First-principles data

At the r2SCAN+rVV10 with HSE06 band edges level, cubic SrZrO₃(110) covered by cubic GaAs(110), fit 4 shows a barrier height for holes going from GaAs to SrZrO₃ of 3.54 eV and a barrier height for electrons going from SrZrO₃ to GaAs of -0.00180 eV.

At the r2SCAN+rVV10 with HSE06 band edges level, Pm-3m SrTiO3(100) on Fd-3m Ge(110), fit 3 shows a barrier height for holes going from SrTiO₃ to Ge of -3.25 eV and a barrier height for electrons going from Ge to SrTiO₃ of -0.585 eV.

At the r2SCAN+rVV10 with HSE06 band edges level, pyrochlore La₂Zr₂O₇(110) covered by cubic PrN(100) (remark: 4f levels left out) shows a barrier height for holes going from PrN to La₂Zr₂O₇ of 2.72 eV and a barrier height for electrons going from La₂Zr₂O₇ to PrN of -2.41 eV.

According to r2SCAN+rVV10 with HSE06 band edges, cubic SrF₂(111) covered by tetragonal K₂PdCl₄(100) has a barrier height for holes going from K₂PdCl₄ to SrF₂ of 2.96 eV and a barrier height for electrons going from SrF₂ to K₂PdCl₄ of -3.06 eV.

At the r2SCAN+rVV10 with HSE06 band edges level, hexagonal Li₃As(0001) covered by rhombohedral Bi₂Se₃(0001) shows a barrier height for holes going from Bi₂Se₃ to Li₃As of -0.748 eV and a barrier height for electrons going from Li₃As to Bi₂Se₃ of -1.61 eV.

According to r2SCAN+rVV10 with HSE06 band edges, tetragonal CuInS₂(101) covered by wurtzite-stannite Cu₂MgSiSe₄(010), fit 2 has a barrier height for holes going from Cu₂MgSiSe₄ to CuInS₂ of -0.00470 eV and a barrier height for electrons going from CuInS₂ to Cu₂MgSiSe₄ of 0.923 eV.

According to r2SCAN+rVV10 with HSE06 band edges, trigonal SnS₂(0001) covered by cubic SrO(100) has a barrier height for holes going from SrO to SnS₂ of 0.971 eV and a barrier height for electrons going from SnS₂ to SrO of 3.46 eV.

According to r2SCAN+rVV10 with HSE06 band edges, orthorhombic Sc₂S₃(001) covered by cubic ZnS(110) has a barrier height for holes going from ZnS to Sc₂S₃ of -0.157 eV and a barrier height for electrons going from Sc₂S₃ to ZnS of 1.31 eV.

At the r2SCAN+rVV10 with HSE06 band edges level, tetragonal BaMoO₄(001) covered by tetragonal AlGaAs₂(100) [zincblende (110)], fit 2 shows a barrier height for holes going from AlGaAs₂ to BaMoO₄ of 4.10 eV and a barrier height for electrons going from BaMoO₄ to AlGaAs₂ of 0.327 eV.

At the r2SCAN+rVV10 with HSE06 band edges level, rhombohedral Ga₂O₃(0001) covered by cubic Na₂Se(111) shows a barrier height for holes going from Na₂Se to Ga₂O₃ of 0.487 eV and a barrier height for electrons going from Ga₂O₃ to Na₂Se of -1.20 eV.

At the r2SCAN+rVV10 with HSE06 band edges level, γ-Bi₂MoO₆(100) covered by tetragonal SrWO₄(001) shows a barrier height for holes going from SrWO₄ to Bi₂MoO₆ of -0.710 eV and a barrier height for electrons going from Bi₂MoO₆ to SrWO₄ of 2.19 eV.

According to r2SCAN+rVV10 with HSE06 band edges, P63mc CdSe(10-10) on F-43m CdS(111)A has a barrier height for holes going from CdSe to CdS of 0.610 eV and a barrier height for electrons going from CdS to CdSe of -0.0424 eV.